Simulation summary

rev-vdW-DF2 run on CoNiGa2 (P4/mmm), P4/mmm order with 33% unlike pairs (remark: doubtful: it includes the strain energy of another functional's geometry) finished: energy relative to the P4/mmm order with 11% unlike pairs = 5.485 meV/atom